r²SCAN run on zinc-blende InAs [F-43m], Sn on As's site, charge +1, 2 unpaired electrons (remark: rough, as its electronic state depends on the k-points; the host's gap nearly or wholly closes in this functional; sensitive to a small gap between the defect's levels) finished: Sn–In stretching force constant for the nearest In atom = 6.7 eV/Å², radial force constant k_r between Sn and each of the 2nd to 4th closest neighbouring In atoms = 3.8 eV/Å²
RPBE ΔSCF on r2SCAN+rVV10 geometries run on pristine Al(111), N atom (bonded to 2 C and Zr; one of 2 alike) of intact adsorbed Zr(NMe2)4, areal coverage of 0.91 per square nanometer (remark: not checked against measurements; the hole is probably overscreened in this small cell; a charge-transfer final state, so the main line may lie higher) finished: N 1s BE shift (adsorbate-free surface WF added, ref. N bonded to 2 C and Zr in TDMAZ gas) = -0.38 eV
HSE06 + transition-state theory with r2SCAN prefactors run on H interstitial in amorphous In-Si-O (In:Si = 14:1), site-averaged (remark: a learned potential made the glass; not checked against measurements) finished: order of magnitude (log10) of the per-second rate at which the proton moves to another O by its lowest-barrier hop at 100 °C, charge state +1 = 5.9, order of magnitude (log10) of the per-second rate at which the proton moves to another O by its lowest-barrier hop at 250 °C, charge state +1 = 7.9, order of magnitude (log10) of the per-second rate at which the proton moves to another O by its lowest-barrier hop at 400 °C, charge state +1 = 9.0
binary-encounter-Bethe (BEB) theory on G0W0 levels//ωB97X-D3(BJ) run on gaseous GeH2Cl, name: chlorogermyl radical (remark: not checked against measurements) finished: electron energy at the ionization cross section maximum = 60 eV
RPBE//rev-vdW-DF2 run on the reaction CH3NC(CH3)NCH2* → CH3NC(CH3)NCH* + H* on Co/Si-terminated CoSi2(110) finished: E_a from the adsorbed reactant = 1.03 eV, transition-state level on the energy profile, with the gas-phase reactant as zero = -1.01 eV
HSE run on defect complex of C_O and F near the interface of amorphous SiO2 on amorphous InGaZnO4, 1.7 angstroms inside the InGaZnO4 (amorphous) from interface 1 (remark: one site in one model; the passivant doesn't stay bonded at the defect; this method missed its lab check) finished: isotropic C-13 hyperfine coupling of the atom with the largest spin density, charge state +4 = 546.1 MHz
ωB97M-V/SMD//B3LYP-D4 run on the aqueous cleavage of the Zr-O bond of Zr(OH)3-OZr(OH)3 (a cluster model of ZrO2) by HF, 6 further explicit waters, etchant at 1 mol/L, an alternative to the lowest path found, a path on which the metal first binds the new group (remark: this method missed its lab check; the vibrations don't confirm a saddle; the metal has fewer neighbors than in many solids, so may react far more easily than its film; the metal may hold too few waters; ωB97M-V's barriers on metals are below measured ones; forms with a further bridge, which can be much lower, were left out) finished: Gibbs free energy barrier at 25 °C (largest rise from the reactants or any preceding minimum) = 46.4 kJ/mol
DFT-LDA run on GaInSeTe2 monolayer of the α-In2Se3 structure type, stacked Te-Ga-Se-In-Te upward from the bottom, AbBaC polar variant clamped to the reference lattice, the reference being the polar form with tetrahedral metal at the bottom (remark: not checked against measurements; the gap closes away from the polar form, so it's sensitive to the k-mesh) finished: ΔE_tot w.r.t. the polar polymorph = 24.51 meV per 5-atom cell
RPBE//rev-vdW-DF2 run on the reaction Si(CH3)3(OCH(CH2N(CH3)2)(CH3))* → dmap* + Si(CH3)3* on Cu(111), dmap: 1-dimethylamino-2-propoxide finished: transition-state level on the energy profile, with the gas-phase reactant as zero = 3.08 eV
RPBE//r2SCAN+rVV10 run on bare Ge(100)-p(2×2), buckled-dimer reconstruction, reaction Ti(NMe2)3* → Ti(NMe2)2* + NMe2* (further dissociation; following Ti(NMe2)4 → Ti(NMe2)3* + NMe2*; the grafted Ti is bonded to one Ge of the surface), 1.28 nm² surface cell (remark: not checked against measurements; the reference surface isn't in its lowest form) finished: energy of reaction = 2.91 eV, reaction energy for forming the product at the most favorable site found = 1.18 eV
r²SCAN run on NiSi (nickel monosilicide) [No. 62], free-standing 1.28 nm thick (100) film, 20-atomic-layer slab, Si-terminated on both sides, unrelaxed spacing of 0.87 Å to the subsurface Ni layer, ordered F adlayer of 5.4 atoms/nm² on the top surface finished: relaxed interlayer distance between layers 1 and 2 from the top = 0.868 Å, relaxed interlayer distance between layers 2 and 3 from the top = 0.123 Å, relaxed interlayer distance between layers 3 and 4 from the top = 0.640 Å
GGA-PBEsol run on interstitial F at the metastable form of the coincidence interface of Si-terminated NiSi2(111) with N-terminated TiN(111), one solute atom per 0.88 nm², matched at 7:12 surface cells, rotated by 10.9°, TiN strained by -2.8% and -2.8% (remark: not checked against measurements; an idealized interface, with no sites tried inside the TiN; the clean interface may be only metastable) finished: segregation energy of the most favorable segregation site, with respect to an interstitial site in bulk NiSi2 (negative for binding) = -1.60 eV
LAK ΔSCF on r2SCAN geometries run on amorphous gallium zinc oxide with an atomic Ga:Zn ratio of 1:1, O atom (neighbours Ga at 1.79 Å (which has 4 O), Zn at 1.92 Å (4 O), Zn at 1.97 Å (4 O); 2.52 Å from the defect) at an O vacancy holding one H (charge -1; as H on metal; the missing O was bonded to 2 Ga and 1 Zn; nearest metals Ga at 1.2 Å, Ga at 1.8 Å, Zn at 2.1 Å, Ga at 3.4 Å and Ga at 3.7 Å) (remark: not checked against measurements; a learned potential made the glass; metals trap two of the electrons; without the cell's charged background, about 0.2 eV higher per unit of positive charge) finished: O 1s XPS binding energy shift vs. the mean over O atoms in the defect-free film = -0.24 eV
r²SCAN run on Al7BN8 [No. 8], Pd on the B site, chemically ordered alloy (remark: this charge state isn't settled) finished: Bader charge of the Pd atom in charge state 0 = 0.77 e, Bader charge of the Pd atom in charge state -1 = 0.58 e
r2SCAN+rVV10 run on unsupported 8-cation-layer (101) slab cleaved from ferroelectric o-ZrO2 (Pca21), c as the polar axis, O exchanged for F on the negative surface and F⁻ adsorbed on the positive surface, 3 of each per 1×2 cell of area 74 Å² (remark: not checked against measurements) finished: percentage change from bulk in the separation of cation layers 7 and 8 (labelled from the positively polarised face) = -6.8 %
HISS run on monoclinic hafnium dioxide, pair made of F on the O site and In on the Hf site, O site type: 3 × Hf at mean 2.08 Å, spin polarization 1 μB at q = -1 and 0 μB at q = -2 (remark: one charge is never the lowest (negative U); it has rearranged away from the named sites; such values missed their lab check) finished: optical ionization energy (vertical) for electron detrapping from charge -2 = 3.65 eV